At the r2SCAN level, BeCaC (P42/mmc, no. 131) shows an E_form of 0.0 eV per atom.
According to PBE, Bi2Pb2TmNa3 (Fmmm, no. 69) has a volume per atom of 28 Å3/atom.
At the r2SCAN level, MoWZnO7 (P21/m, no. 11) shows a volume per atom of 12 Å3/atom.
According to DD-r2SCANH with spin-orbit coupling, LuYO2I2 (P4mm) has an energy by which the lowest direct gap exceeds the band gap with the DD-r2SCANH functional of 0.22 eV.
According to r2SCAN, InPb2CsO6 (C2/m, no. 12) has a density of 6.06 g/cm^3, a ΔE vs. competing phases of 7 meV/atom and a cohesion energy of 3.90 eV per atom.
Experimentally, LiF (Fm-3m) has a density of 2.63 g/cm³ (theoretical density) and a cohesive energy of 199 kcal/mol. At the r2SCAN level, LiF (P-6m2, no. 187) shows a density of 2.70 g/cm^3, a ΔE vs. competing phases of 31 meV/atom and a cohesion energy of 4.37 eV per atom.
At the r2SCAN+rVV10 level, TaCuCs2S4 (Fddd, no. 70) shows a volume per atom of 30 Å3/atom.
According to r2SCAN+D4, Sb3AsO6 (R-3m, no. 166) has a volume per atom of 17 Å3/atom.
According to r2SCAN, Ba2SbCl (Pnma, no. 62) has a density of 4.42 g/cm^3 and a cohesion energy of 3.89 eV per atom.
At the PBE level, Cr2Cs3I3Br6 (R3m, no. 160) shows a highest magnetic moment on any atom of 2.78 μB, a saturation magnetisation μ_0M_s of 0.00 T and an energy gain of the FM state over the most stable alternative spin configuration of -1 meV per magnetic atom.
At the r2SCAN+rVV10 level, LiMo2S4F (R3m) shows an E_form of -1.5 eV per atom.
According to r2SCAN+rVV10, Li4KBr5 (R-3m, no. 166) has a volume per atom of 23 Å3/atom.
At the HSE06 level, HgRaSe2 (Amm2, no. 38) shows a calculated minimum direct energy gap of 2.04 eV.
According to r2SCAN, Bi4Pb5Pd (I-4, no. 82) has a magnetic moment per atom of 0.0 μ_B/atom.
According to r2SCAN, VTaO5 (P4/nmm, no. 129) has a magnetic moment per atom of 0.0 μ_B/atom.
At the a study of an altermagnet's splitting in HSE06 (with r2SCAN+U's k-mesh correction) level, CrTlF4 (C2/c, no. 15) shows a mean altermagnetic spin-splitting energy calculated with the HSE06 hybrid functional of 0.049 eV.
According to r2SCAN, Pt3Sn4 (P63/mmc) has a volume per atom of 23 Å3/atom.
According to r2SCAN, WCsO2N (Pbcm, no. 57) has a bulk modulus B_0 of 22 GPa.
At the vdW-DF-cx level, SmLiS2 (R-3m, no. 166) shows an E_form of -1.9 eV per atom.
At the r2SCAN level, L10 FePt (P4/mmm) shows a calculated E_g of 0.0 eV.
According to an optimally tuned hybrid with spin-orbit coupling, Ta2CdO6 (P-31m, no. 162) has a calculated E_g of 5.6 eV.
At the r2SCAN level, Ni2LiSi (Fm-3m, no. 225) shows a r2SCAN logarithmically averaged phonon energy ħω_log of 20.4 meV and a λ⟨ω²⟩ (r2SCAN) of 196 meV².
According to r2SCAN+U, BaFeBO4 (P312) has a density of 4.75 g/cm^3.
At the r2SCAN level, WVBa2O6 (Fm-3m, no. 225) shows a density of 7.63 g/cm^3 and a cohesion energy of 6.29 eV per atom.